Simulation summary

[derived from displacements and Berry phases for the dielectric response (r2SCAN+U)] Mn2TiO6 [C2/m, monoclinic]: lowest polar vibration = 144 cm⁻¹